DFT results

[a mean-field microkinetic model on r²SCAN+rVV10//rev-vdW-DF2 (worse than guessing on published processes)] thermal ALD of Ir on Ir(211) using CpIr(1,3-butadiene) and HCOOH, doses: 10 Pa for 2 s then 100 Pa for 10 s, with 5 s purges (remark: this model missed its lab check; every site acts as a step edge in the model; the precursor already loosens a ligand as it lands; the model has no sink for the precursor's carbon, so any that stays limits growth; self-limited growth, with solid C favoured): net Ir growth per cycle at 400 °C = 0.53 atoms/nm²